amorphous In-Ga-Zn oxide (In:Ga:Zn = 4:1:1), O atom (bonded to 3 In and 1 Ga at 2.02 to 2.30 Å), defect-free, quenched sample 4
functional: HSE06 on r2SCAN geometries
remark: such values missed their lab check; a learned potential made the glass
¹⁷O quadrupole coupling C_Q (eQV_zz/h): -2.35 MHz

amorphous InGaZnO4, O atom (bonded to 1 In and 2 Zn; 2.83 Å from the defect) at an O vacancy holding one H (charge -1; as H on metal; the missing O was bonded to 3 In and 1 Ga; nearest metals Ga at 2.0 Å, Ga at 2.2 Å, In at 2.3 Å, In at 2.3 Å and In at 2.9 Å)
functional: HSE06 on r2SCAN geometries
remark: such values missed their lab check; a learned potential made the glass; metals trap two of the electrons, and in HSE06 such forms are almost never as stable as charge +1; includes a lasting rearrangement of the glass; the sign means little, as η is near 1
¹⁷O quadrupole coupling C_Q (eQV_zz/h): -4.17 MHz

amorphous In-Ga-Zn oxide (In:Ga:Zn = 1:4:1), O atom (bonded to 1 In and 2 Ga at 1.81 to 2.10 Å), defect-free, quenched sample 1
functional: r2SCAN
remark: such values missed their lab check; a learned potential made the glass
¹⁷O quadrupole coupling C_Q (eQV_zz/h): 5.64 MHz
EFG asymmetry parameter η: 0.61

amorphous In-Ga-Zn oxide (In:Ga:Zn = 1:1:4), O atom (bonded to 1 In, 1 Ga and 1 Zn; 3.02 Å from the defect) at an O vacancy holding one H (charge +1; as H on metal; the missing O was bonded to 2 Ga and 1 Zn; nearest metals Zn at 1.9 Å, Ga at 1.9 Å, Ga at 1.9 Å, Ga at 3.2 Å and Ga at 3.4 Å)
functional: r2SCAN
remark: such values missed their lab check; a learned potential made the glass
¹⁷O quadrupole coupling C_Q (eQV_zz/h): -4.26 MHz
EFG asymmetry parameter η: 0.33

amorphous In-Ga-Zn-O (In:Ga:Zn = 10:1:1), O atom (bonded to 4 In; 3.04 Å from the defect) at an O vacancy (charge 0; the missing O was bonded to 3 In; nearest metals In at 1.8 Å, In at 2.3 Å, In at 2.3 Å, In at 3.1 Å and In at 3.6 Å)
functional: HSE06 on r2SCAN geometries
remark: such values missed their lab check; a learned potential made the glass; it may ionize in a larger cell
¹⁷O quadrupole coupling C_Q (eQV_zz/h): 3.68 MHz

a-In-Zn-O (cation ratio In:Zn = 1:3), O atom (bonded to 1 In and 3 Zn at 2.04 to 2.12 Å), no defects, quench #3
functional: HSE06 on r2SCAN geometries
remark: such values missed their lab check; a learned potential made the glass
¹⁷O quadrupole coupling C_Q (eQV_zz/h): -2.50 MHz

a-Ga-Zn-O (cation ratio Ga:Zn = 5:1), O atom (bonded to 3 Ga; 2.95 Å from the defect) at interstitial H (charge -1; as a hydroxyl; nearest metals Ga at 2.5 Å, Ga at 2.6 Å, Ga at 2.6 Å, Ga at 2.7 Å and Ga at 2.8 Å)
functional: HSE06 on r2SCAN geometries
remark: such values missed their lab check; a learned potential made the glass; metals trap two of the electrons, and in HSE06 such forms are almost never as stable as charge +1
¹⁷O quadrupole coupling C_Q (eQV_zz/h): 5.65 MHz

amorphous In-Ga-Zn oxide (In:Ga:Zn = 3:2:1), O atom (bonded to 2 In and 1 Zn; 2.77 Å from the defect) at an O vacancy holding one H (charge -1; as H on metal; the missing O was bonded to 3 In and 1 Ga; nearest metals Ga at 2.0 Å, In at 2.3 Å, In at 2.3 Å, In at 2.8 Å and Zn at 3.5 Å)
functional: LAK on r2SCAN geometries
remark: such values missed their lab check; a learned potential made the glass; it may ionize in a larger cell; metals trap two of the electrons, and in HSE06 such forms are almost never as stable as charge +1; includes a lasting rearrangement of the glass
¹⁷O quadrupole coupling C_Q (eQV_zz/h): 4.91 MHz

amorphous In-Ga-Zn-O (In:Ga:Zn = 2:1:2), O atom (bonded to 3 In and 1 Zn at 2.03 to 2.32 Å), no defects, quench #1
functional: r2SCAN with semicore states
remark: such values missed their lab check; a learned potential made the glass; the sign means little, as η is near 1
¹⁷O quadrupole coupling C_Q (eQV_zz/h): -1.83 MHz

amorphous In-Ga-Zn-O (In:Ga:Zn = 1:2:1), O atom (bonded to 1 In, 1 Ga and 1 Zn; 3.52 Å from the defect) at interstitial H (charge +1; as a hydroxyl; nearest metals In at 2.7 Å, Ga at 2.9 Å, In at 2.9 Å, Ga at 3.2 Å and Ga at 3.3 Å)
functional: r2SCAN
remark: such values missed their lab check; a learned potential made the glass; includes a lasting rearrangement of the glass
¹⁷O quadrupole coupling C_Q (eQV_zz/h): 4.92 MHz
EFG asymmetry parameter η: 0.06

amorphous In-Ga-Zn-O (In:Ga:Zn = 3:1:2), O atom (bonded to 2 In and 1 Ga at 1.83 to 2.11 Å), no defects, quench #5
functional: r2SCAN
remark: such values missed their lab check; a learned potential made the glass
¹⁷O quadrupole coupling C_Q (eQV_zz/h): 4.62 MHz
EFG asymmetry parameter η: 0.37

amorphous In-Ga-Zn-O (In:Ga:Zn = 4:2:3), O atom (neighbours Zn at 2.09 Å (which has 3 O), In at 2.12 Å (5 O), In at 2.15 Å (6 O), In at 2.20 Å (6 O); 2.58 Å from the defect) at an O vacancy holding one H (charge +1; as H on metal; the missing O was bonded to 1 In, 1 Ga and 2 Zn; nearest metals Zn at 1.8 Å, Zn at 2.1 Å, In at 2.5 Å, Ga at 2.9 Å and Zn at 3.4 Å)
functional: r2SCAN
remark: such values missed their lab check; a learned potential made the glass
¹⁷O quadrupole coupling C_Q (eQV_zz/h): 2.04 MHz
EFG asymmetry parameter η: 0.65